Computed values

Task: estimate the r2SCAN ΔSCF on r2SCAN+rVV10 geometries result for a surface Si atom (bonded to 3 Si, and to C of the adsorbate; 1.9 Å below the adsorbate-free surface's top heavy atom) beside reacted Hf(MeCp)2Me(OMe) (split into C13H17ClHfO (with Cl from the slab, with no bond to the surface) and CH3 (on Si)) on Si(100)-(2×1), with one Cl on each dimer atom (coverage 0.42 per nm²) (remark: its lab check passed, but had no case like this; other products may be lower).
Answer: BE(Si 2p3/2) relative to E<sub>vac</sub> of the surface prior to adsorption (single-line experimental calibration) 105.01 eV, Si 2p3/2 chemical shift referenced to the substrate's own Si 2p3/2 line 0.09 eV, Si 2p3/2 XPS shift due to initial-state effects, measured from the substrate's own peak -0.16 eV and final-state component of the Si 2p3/2 CLS (referenced to the substrate line) 0.25 eV

Task: estimate the r2SCAN ΔSCF on r2SCAN+rVV10 geometries result for a surface Si atom (bonded to 3 Ge, and to F of the adsorbate; 0.4 Å below the adsorbate-free surface's top heavy atom) beside reacted F2 (split into 2 × F (on Si)) on clean Si<sub>0.5</sub>Ge<sub>0.5</sub>(100)-p(2×2) with buckled dimers (adsorption density 0.82 nm⁻²) (remark: one random arrangement of the alloy; other products may be lower).
Answer: BE(Si 2p3/2) relative to E<sub>vac</sub> of the surface prior to adsorption (single-line experimental calibration) 105.04 eV, Si 2p3/2 chemical shift referenced to the substrate's own Si 2p3/2 line 0.83 eV, Si 2p3/2 XPS shift due to initial-state effects, measured from the substrate's own peak 0.55 eV and final-state component of the Si 2p3/2 CLS (referenced to the substrate line) 0.28 eV